beta-Ga2O3, strontium on the gallium site (Sr_Ga), defect charge 0, S = 1/2, Ga position (6 × O, d_avg = 2.00 Å), ~C1 point symmetry
functional: DD-PBE0 on HSE06 geometries
remark: a lower, rearranged state exists
total spin-up minus spin-down population of the Ga atoms: -0.02 electrons
total spin-up minus spin-down population of the O atoms: 1.00 electrons
total spin-up minus spin-down population of the Sr atoms: 0.01 electrons

wurtzite GaN, zinc on the gallium site adjacent to a missing gallium atom (Zn_Ga–v_Ga), spin-3/2 center with charge -1 and roughly C1 symmetry
functional: r2SCAN on HSE06 geometries
total spin-up minus spin-down population of the Ga atoms: -0.05 electrons
total spin-up minus spin-down population of the N atoms: 3.03 electrons
total spin-up minus spin-down population of the Zn atoms: 0.01 electrons